DFT-r2SCAN gives SrYAl4 (F-43m) (under biaxial strain of +0.5% in the (110) plane) a lowest zone-center optical phonon frequency (negative if imaginary) of 139.9 cm^-1.